compound	symmetry	theory	volume [Å³ per atom]
Nb6RhAu	No. 200	mBEEF	17.0
HfB	No. 11	MACE-MPA-0 (machine-learned potential)	12.7